Simulation summary

According to rigid-ion Morse (force field), SnGeTi₂O₈ in Pmmm has a volume per atom of 10.6 Å³ per atom. At the DFT (PBE) level, the (100) surface of Ta5Nb in P2/m (5.7 Å film) (remark: doubtful: it includes the strain energy of another functional's geometry) shows a surface energy of 2.73 J m-2. When BeSe (F-43m) is measured, the band gap is 4.3 eV (adamantine, 300 K). At the optB86b-vdW level, B3 BeSe shows a theoretical largest eigenvalue gap in the neighborhood of the Fermi level of 2.611 eV and a theoretical electronic gap between occupied and empty levels of 2.611 eV. At the DFT (PBEsol) level, AlIn₄P₂As₃ in C2 shows an effective mass of electrons of 0.04 m₀. According to DFT (PBEsol), SnGe₂Si₉ in Cm has an effective mass of electrons of 0.26 m₀. At the DFT (PBEsol) level, PdSeS in Pca2₁ (remark: doubtful) shows a DOS near E_F (about ±0.4 eV) of 0.159 states/eV per atom. According to r2SCAN meta-GGA, Ag₈NaK₃S₆ in Cm has a ρ of 4.943 g cm⁻³, a mean nearest-neighbor separation of 2.648 Å, an a of 17.14 Å, a b-axis length of 4.264 Å, a c-axis lattice parameter of 11.53 Å and a conventional unit cell angle β of 107.6 °. In experiments on bulk GeO2 (rutile, P42/mnm), the optical gap is 5.35 eV (direct-allowed transition). At the DFT (PBE) level, the (100) alpha-PbO2-type GeO₂ surface in Pbcn (6.6 Å film) shows a theoretical E_gap of 1.93 eV.